First-principles data

a mean-field microkinetic model on optB88-vdW//rev-vdW-DF2 (worse than guessing on published processes) predicts that thermal ALD of Ir on Ir(111) from Ir(CH2CHCHCH2)Cp, then N2O (doses: 10 Pa for 2 s then 100 Pa for 10 s, with 5 s purges) (remark: this model missed its lab check; the model has no sink for the precursor's carbon, so any that stays limits growth; no growth of Ir, with solid C favoured; that may be false, as this functional puts deposition too far uphill) has a net Ir growth per cycle (100 °C) of 0.00 atoms/nm² and a net Ir growth per cycle (200 °C) of 0.00 atoms/nm².